Computed values

crystal & space group & case & theory & remark & result \\
\hline
scheelite-type YVO4 & - & copper replacing vanadium (Cu_V), 1 in 4 & PBEsol+DMFT & - & largest lasting moment of a d shell in the paramagnet 0.023 μB; largest instantaneous moment of a d shell 0.807 μB \\
tetragonal La2PdO2 & I4/mmm, no. 139 & (101) facet, 11.3 Å film & mBEEF & doubtful: the gap is so narrow that the bands may be crossed or inverted & calculated band gap 0.08 eV \\
Ni3AuSn6 & C2/m & - & HSEsol & - & calculated band gap 0.00 eV \\
ScIn3Al4N8 & P3m1 & Cd substituting for Al (site 2 of 4), 25% Cd & PBEsol+SOC & doubtful: the moment doesn't fit the electron count, so bands are partly filled on this k-mesh & net spin moment of the cell 0.740 μB; largest spin moment on one atom 0.484 μB; largest orbital moment on one atom, in size 0.006 μB \\
trigonal Ni4Ag3In3 & P-3m1, no. 164 & neutral nickel monovacancy (VNi) (site 2 of 2), 30-atom cell, from the pure elements & SevenNet-0 (machine-learned potential) & - & formation energy -0.07 eV \\
rhombohedral HfZr3C4 & R-3m, no. 166 & - & mBEEF & - & density of states within about 0.4 eV of the Fermi level 0.136 states/eV per atom \\
Cu2ZrTe3 & C2/m & Bi substituting for Te (next to 2 Cu and 2 Zr), 1 in 12 & HSE06 & - & density of states within about 0.4 eV of the Fermi level 0.191 states/eV per atom \\
rhombohedral Ga8NAs7 & R3, no. 146 & - & r2SCAN & - & formation energy -0.23 eV per atom \\